Simulation summary

At the PBE0-D3(BJ) on r2SCAN+rVV10 geometries level, the reaction Al-O + H2O → Al-OH + H-O of one molecule with one Al-O bond in non-crystalline LaAlO3 (at the bond with the lowest transition state found) (remark: barely checked against measurements; a learned potential made the glass; probably about 0.2 eV too low, to judge by coupled cluster on molecules; the search is unsure in glasses with a metal; the molecule may have easier ways to react; the attacked bond doesn't fully break; includes the molecule's move from another atom, where it may react more easily) shows an E_TS − E(lowest state of the molecule beside the bond) of 0.08 eV.
At the PBEsol ΔSCF on r2SCAN geometries level, an Al atom (bonded to 8 Ti at 2.65 to 2.81 Å and 1 Y at 3.41 Å; bonded to the added Y; 0.3 Å into the electrode from the electrode's outer plane) at Y on Hf's site (2.9 Å into the monoclinic HfO2(001) from the electrode's outer plane) in a stack of monoclinic HfO2(001) slab confined between the (001) faces of two Ti3AlC electrodes (remark: atoms' shifts narrowly missed their lab check; one small model of the interface; the stack's own moments are left out; the frozen core made Al's shifts 12% off in test molecules) shows an Al 2p binding energy shift with respect to the same atom without the defect of -0.07 eV, an Al 2p ΔBE, initial-state part (with defect minus without, same atom) of -0.06 eV and a ΔE_B^final(Al 2p), screening term only, vs. the same atom without the defect of -0.01 eV.